Computed values

[r²SCAN+rVV10] hexagonal La2O3(0001) hydroxylated to 10.0 OH groups per nm², band of the antisymmetric La-O stretch of O bonded to Hf and three La (mixed with the Hf-O stretch of OH bonded to Hf and two La; skeletal bend at La bonded to eight O; one mode per cell) at the reacting site before the step O-HfCl3* + H2O → O-HfCl2(OH)* + HCl (earlier: HfCl4 binds at O-H and loses Cl as HCl), simulation cell of 1.2 nm² (remark: not checked against measurements; one of several forms of this termination): IR intensity per cell with the field normal to the surface = 0.1 km/mol
[optB86b-vdW on r²SCAN geometries] niobium diboride [P6/mmm, no. 191], iridium diffusing by the vacancy mechanism, substituting for Nb, as a complex with a vacant Nb site (remark: the same calculation in r2SCAN missed its lab check; an upper bound): Ea for diffusion at constant cv = 4.32 eV
[LAK on r²SCAN geometries] a-GaZnO (Ga:Zn = 1:5), Zn atom (bonded to 3 O; to 4 O without the defect; 3.58 Å from the defect) at an O vacancy holding one H (charge -1; as H on metal; the missing O was bonded to 1 Ga and 3 Zn; nearest metals Zn at 1.6 Å, Zn at 2.2 Å, Zn at 2.2 Å, Ga at 2.3 Å and Zn at 3.3 Å) (remark: such values missed their lab check; a learned potential made the glass; it may ionize in a larger cell; metals trap two of the electrons, and in HSE06 such forms are almost never as stable as charge +1): QCC C_Q for Zn-67 = 19.3 MHz
[B3LYP-D4/C-PCM] intermediate of HF-mediated Hf-N bond scission in HfF3-NHHf(OH)3 (cluster model of the surface oxide on Hf nitride) in water, 3 further explicit waters, etchant at 1 mol/L, a path on which the metal first binds the new group; at this point: with the bond whole and a new group other than water on the metal: Hf–N distance to the leaving group = 2.295 angstrom, hafnium–oxygen distance in the new bond = 2.242 angstrom, angle between the newly bound group and the leaving group at the reaction center = 90 °
[r²SCAN ΔSCF on r²SCAN+rVV10 geometries] ZrO2(-111) (monoclinic, clean surface), O atom (bonded to C and Si, and to Zr of the surface; one of 3 alike) of intact adsorbed Si(OEt)4, θ = 0.75 nm⁻² (remark: not checked against measurements): O 1s core-level shift relative to O bonded to C and Si in gas-phase TEOS = 0.01 eV, initial-state part of the O 1s shift (relative to O bonded to C and Si in gaseous Si(OEt)4) = 1.58 eV, final-state (screening) part of the O 1s shift (relative to O bonded to C and Si in gaseous Si(OEt)4) = -1.57 eV
[r²SCAN ΔSCF] a-GaZnO (Ga:Zn = 5:1), Ga atom (neighbours O at 1.84, 1.86 and 1.89 Å; H at 1.58 Å; nearest metal Ga at 2.77 Å; 1.58 Å from the defect) at an O vacancy with one H 2.4 Å away (charge -1; as H on metal; the missing O was bonded to 2 Ga and 1 Zn; the metals nearest to the vacant site are Ga at 1.5 Å, Zn at 1.7 Å, Ga at 2.1 Å, Ga at 2.6 Å and Ga at 2.9 Å) (remark: not checked against measurements; a learned potential made the glass; metals trap two of the electrons; without the cell's charged background, about 0.2 eV higher per unit of positive charge): Ga 2p BE shift vs. mean Ga BE of the defect-free film = -0.54 eV
[HSE06 on r²SCAN geometries] amorphous phase of In-Ga-Zn-O with 2:1:2 cation stoichiometry, O atom (neighbours In at 2.12 Å (which has 5 O), In at 2.13 Å (5 O), In at 2.27 Å (4 O); 4.45 Å from the defect) at an O vacancy holding one H (charge 0; as H on metal; the missing O was bonded to 1 In and 3 Zn; nearest metals Zn at 1.8 Å, Zn at 2.3 Å, Zn at 2.3 Å, In at 3.1 Å and Zn at 3.6 Å) (remark: not checked against measurements; a learned potential made the glass; this form is never the stable one in HSE06): Fermi contact coupling A_iso of ¹⁷O = -66.3 MHz, oxygen-17 principal hyperfine parameter A of smallest magnitude = -53.3 MHz, oxygen-17 principal hyperfine parameter A of intermediate magnitude = -53.4 MHz, ¹⁷O hyperfine principal value (largest in magnitude) = -92.1 MHz
[HSE06 ΔSCF on r²SCAN+rVV10 geometries] amorphous HfO2 with 6.7 F per nm², F atom (in ClF; bonded to Cl, and to Hf of the surface) of reacted ClF3 (split into ClF2 (on Hf) and F (on Hf)), coverage 0.84 per nm² (remark: not checked against measurements; one small patch, and a learned potential made the glass; the surface is metastable, as it has a lower form; other products may be lower; less sure, as electrons probably drifted into a level that the hole pulls down): F 1s core-level shift vs. the mean of the 3 F atoms bonded to Cl in gas-phase ClF3 = -2.16 eV
[PBEsol on HSE06 geometries] zinc-blende InP [F-43m], P on In's site next to P on In's site, charge +1, spin 1/2, about C1 symmetry, nucleus: P with 3 P at 2.18 to 2.26 Å, part of the defect, 2.63 Å from the atom with the most spin (remark: this charge is never the stable one; the isotropic part lacks core polarization; in a test radical the isotropic part was over 25% off the all-electron value): isotropic component of the phosphorus-31 hyperfine tensor = 1491 MHz, ³¹P anisotropic hyperfine coupling constant b (A∥ = a + 2b) = 52.1 MHz
[r²SCAN+rVV10] clean Ru(0001) surface, band of the wag of CH2 bonded to three Ru (one mode per cell) at the reacting site after the step Me* → CH2* + H* (earlier: Me is adsorbed alone), simulation cell of 1.0 nm² (remark: not checked against measurements; the product may have lower forms): IR intensity per cell with the field normal to the surface = 0.1 km/mol
[RPBE] near-interface Ga dangling bond with three N back-bonds at SiO2 on both polar faces of Al0.25Ga0.75N, 0.6 Å into the Al0.25Ga0.75N from interface 1, the metal face, (0001), of Al0.25Ga0.75N against SiO2, total charge 0, reaction: among the atoms of Ga-H + H′2, a step that breaks Ga-H and H-H and forms Ga-O and H-H (remark: one path at one site in one model; the H2 is bound to the site; not checked against measurements): initial-state energy relative to the isolated neutral passivated site and gas-phase H2 = 0.09 eV
[PBEsol on HSE06 geometries] sinoite (disilicon dinitride oxide), P_Si–P_Si complex, charge +1, spin 1/2, about C1 symmetry, nucleus: Si with 1 O at 1.61 Å and 3 N at 1.71 to 1.75 Å, 3.01 Å from the atom with the most spin (remark: this charge is never the stable one): net unpaired spin inside the atomic Voronoi polyhedron = 0.011 electrons
[rev-vdW-DF2] atomic Al adsorbed on Al/Ir-terminated IrAl(110) precovered with 7.8 Cl per nm², A = 1.02 nm² (remark: the surface itself rearranges; the layer rearranges into a higher form than its reference, and a lower one may exist; an adsorbed state may be short-lived): Bader charge on the adsorbate (net) = 1.26 e, adsorption-induced work function change = -0.17 eV, top harmonic vibrational frequency of the adsorbed species = 314 1/cm
[BEEF-vdW on rev-vdW-DF2 geometries] unpassivated (110) face of rutile-structured TiO2, ordered monolayer of the phosphonic acid C11H25O4P (R-PO(OH)2 → RPO3H* + H*, R = 11-hydroxyundecyl, H* on a surface anion), areal density 3.49 nm⁻², 2-molecule supercell (remark: not checked against measurements; sensitive to the slab's thickness; protons moved, so the layer isn't quite the equation's product): monolayer formation energy per molecule from the uncoated substrate and the vapor (negative values favorable) = -2.52 eV
[PBEsol at r²SCAN's lattice] C [Fd-3m], S on C's site next to S on C's site, charge -1, Cs symmetry, atom: the defect's S, with 6 C and 1 S as neighbours: Einstein frequency along the stiffest axis (all other atoms fixed) = 767 1/cm
[HISS] Si on Ga's site with added H near the interface of pseudomorphic Al0.25Ga0.75N on GaN(0001), 4.2 Å into the Al0.25Ga0.75N from interface 1, the Ga face, (0001), of GaN against Al0.25Ga0.75N (remark: one site in one model; the passivant doesn't stay bonded at the defect; its depth differs with its charge; the same calculation in HSE06 missed its lab check): (+2/0) charge transition level above the VBM of GaN = 2.92 eV
[RPBE] niobium trialuminide [I4/mmm, no. 139], v_Al–N_i complex, vacant Al 2b site, D0_22 (TiAl3-type) lattice (remark: not checked against measurements): defect formation energy relative to the lowest-energy N site at the Al-rich limit where a native defect becomes spontaneous = 2.29 eV, defect formation energy relative to the lowest-energy N site at the Nb-rich limit where a native defect becomes spontaneous = 0.14 eV, relative formation energy of N (most stable site = 0) at chemical potentials midway between the two limits = 0.61 eV
[PW6B95-D3(BJ)//ωB97X-D3(BJ)] reaction of Rh(C5H7O2)(cod) with BCl3 in the gas phase to give Rh(cod)Cl and BCl2OC(CH3)(CHC(CH3)(O)), acac: acetylacetonate, cod: 1,5-cyclooctadiene (remark: not checked against measurements): enthalpy of the singlet transition state for step 1 of 2 relative to the separated reactants at 298 K = -7.9 kJ/mol
[r²SCAN+rVV10] isolated Sr atom on substrate-free 1T-ZrS2 single layer with a cross-layer S vacancy pair on nearest-neighbour top and bottom sites (remark: not checked against measurements; the empty opening is metastable; assumes that the spin changes freely): penetration barrier through the sheet from the landing site = 1.62 eV
[ωB97M-V//ωB97X-D3(BJ)] intermediate of the gas-phase ligand exchange Si(CH3)3(N(CH3)2) + SiCl(CH3)3 → SiCl(CH3)2(N(CH3)2) + Si(CH3)4, singlet, whose only reacting bonds are the old Si-C and the new Si-C (remark: not checked against measurements): 298 K enthalpy referenced to the isolated reactants = 182.7 kJ/mol
[LAK on r²SCAN geometries] amorphous In-Ga-Zn oxide (In:Ga:Zn = 3:1:2), O atom (bonded to 1 In and 3 Zn; 2.84 Å from the defect) at interstitial H (charge -1; as a hydroxyl; nearest metals In at 2.5 Å, In at 2.6 Å, Zn at 2.6 Å, Zn at 2.7 Å and Zn at 2.7 Å) (remark: such values missed their lab check; a learned potential made the glass; metals trap two of the electrons, and in HSE06 such forms are almost never as stable as charge +1; includes a lasting rearrangement of the glass): C_Q(¹⁷O) = -2.33 MHz
[ωB97M-V/SMD//B3LYP-D4] the aqueous cleavage of the Si-O bond of Si(OH)2F-OSi(OH)3 (a cluster model of SiO2) by H3PO4, no further explicit waters, etchant at 1 mol/L, associative path (remark: this method missed its lab check): electronic energy ΔE of the product complex referenced to the free reactants = -40.1 kJ/mol
[r²SCAN+rVV10] coherent periodic TiO2/SiO2 multilayer in the anatase structure with (100)-oriented layers, 3 and 1 cation planes in turn, stress-free, space group Pmma (remark: not checked against measurements): Si effective coordination number = 5.8, maximum silicon offset with respect to its site in the ideal structure = 0.10 angstrom, maximum oxygen offset with respect to its site in the ideal structure = 0.25 angstrom
[harmonic transition-state theory on RPBE//rev-vdW-DF2] reaction HI* → H* + I* on Al/Sc-terminated Al3Sc(111) precovered with 6.0 I per nm², A = 1.16 nm²: log10 of the forward rate constant in s⁻¹ at 200 °C = 6.4, log10 of the forward rate constant in s⁻¹ at 300 °C = 7.5, log10 of the forward rate constant in s⁻¹ at 400 °C = 8.3, log10 of the reverse reaction rate per site in s⁻¹ at unit coverages and 300 °C = 4.3, log10(reaction probability per collision from the gas) at 300 °C, site blocking by the layer ignored = -7.7
[r2SCAN] titanium trialuminide [I4/mmm, no. 139], D0₂₂, ideal tension in [001], relaxed transverse and shear stresses (remark: past the first instability in r2SCAN): lateral strain ε_lat normal to the plane containing the load axis and [100] at 22.5% longitudinal tensile strain = -1.4 %, lateral strain ε_lat normal to the plane containing the load axis and [100] at 25% longitudinal tensile strain = -1.5 %, lateral strain ε_lat normal to the plane containing the load axis and [100] at 27.5% longitudinal tensile strain = -1.5 %, lateral strain ε_lat normal to the plane containing the load axis and [100] at 30% longitudinal tensile strain = -1.5 %, lateral strain ε_lat normal to the plane containing the load axis and [100] at 32.5% longitudinal tensile strain = -1.6 %
[r²SCAN+rVV10] unsupported 6-cation-layer (100) slab cleaved from ferroelectric o-Hf0.5Zr0.5O2 (Pca21), polar axis c, Hf and Zr in alternating planes, 1×2 cell, bare, doped with 1 Mg for Hf and 1 O vacancy per 51 Å² cell, dopants in the outermost cation layer at the face with the lower vacuum level before doping (remark: not checked against measurements; the k-mesh can miss a band edge): ionisation energy at the face with the higher vacuum level before doping = 7.59 eV, E_vac − E_VBM at the face with the lower vacuum level before doping = 7.31 eV, electron affinity at the face with the higher vacuum level before doping = 3.49 eV, χ, face with the lower vacuum level pre-doping = 3.22 eV, computed electronic band gap (counting any surface states) = 4.09 eV
[HSE06 on r²SCAN geometries] amorphous In-Zn oxide (In:Zn = 2:1), In atom (bonded to 5 O at 2.09 to 2.15 Å), defect-free, quenched sample 6 (remark: such values missed their lab check, which had only other elements; a learned potential made the glass): ¹¹⁵In nuclear quadrupole coupling constant (C_Q) = 140 MHz
[PBEsol] (0001) face of beta-Si3N4 carrying 6.0 OH sites and 6.0 NH sites per nm², band of the bend of NH bonded to two Si (mixed with the torsion of OH bonded to Si; the lower in wavenumber of 2 such; one mode per cell) at the reacting site before the step O-H* + SiMe3(NMe2) → O-SiMe3* + HNMe2, simulation cell of 1.5 nm² (remark: not checked against measurements): IR intensity per cell with the field normal to the surface = 5.3 km/mol
[rev-vdW-DF2] the reaction Ti(N(CH3)2)Cl* → Ti(N(CH3)2)* + Cl* on Si/Ti-terminated C54-TiSi2(131) (axes a < b < c) (remark: the saddle has no imaginary mode on a rigid slab): stretched Ti-Cl bond length in the TS geometry (bond breaking) = 3.05 angstrom, q_ads(TS), net Bader charge = -0.15 e, ZPE(TS) − ZPE(reactant state) = -0.02 eV
[harmonic transition-state theory on RPBE//rev-vdW-DF2] reaction SiH3CH3* → CH3* + SiH3* on Ru/Si-terminated CsCl-type RuSi(110) precovered with 13.4 O per nm², A = 0.97 nm² (remark: the surface itself rearranges; the layer rearranges into a lower form than its reference; it may split as it lands; the layer has a lower arrangement that the search missed; counts from the reactant's rearranged layer; the top may be too high, as its layer is in a higher form than the reactant's; may include a further rebuilding of the surface; the reactant is unbound in this method, so this means little): log10 of the forward rate constant in s⁻¹ at 200 °C = -38.8, log10 of the forward rate constant in s⁻¹ at 300 °C = -30.2, log10 of the forward rate constant in s⁻¹ at 400 °C = -24.1
[r2SCAN] Ga2O3 in the amorphous state, O atom (bonded to 3 Ga; 3.76 Å from the defect) (the higher in coupling of 2 such) at interstitial H (charge -1; as a hydroxyl; nearest metals Ga at 2.3 Å, Ga at 2.3 Å, Ga at 2.4 Å, Ga at 2.5 Å and Ga at 2.9 Å) (remark: such values missed their lab check; a learned potential made the glass; metals trap two of the electrons; includes a lasting rearrangement of the glass): C_Q(¹⁷O) = 5.95 MHz, quadrupole asymmetry parameter η = 0.72
[r²SCAN with half a core hole] low-density amorphous structure of InGaZnO4 at 5.24 grams per cubic centimetre, random O atom, no defects introduced (remark: such values missed their lab check; a learned potential made the glass): normalized first moment of the O K-edge absorption spectrum over 528–548 eV (1 eV broadening, calibrated to the measured ZnO peak, 64-site average) = 538.85 eV, centroid energy Ec of the O K-edge X-ray absorption spectrum (integration window 528–548 eV, 1 eV broadening, measured ZnO peak as energy calibrant, smallest value for 64 sites) = 538.16 eV, O K-edge absorption centroid (528–548 eV, 1 eV broadening, calibrated to the measured ZnO peak, maximum over 64 sites) = 539.66 eV, 1σ spread of the O K-edge absorption centroid over 64 sites = 0.30 eV, normalized first moment of the O K-edge XAS (528 to 548 eV, 1 eV broadening, aligned to the measured ZnO peak), averaged across the 6 sites with bonds to 2 Ga and 1 Zn = 539.16 eV, center of gravity of the O K-edge absorption from 528 to 548 eV (mean of the 3 sites coordinated to 3 Ga, 1 eV broadening, energy scale calibrated to the measured ZnO peak) = 539.52 eV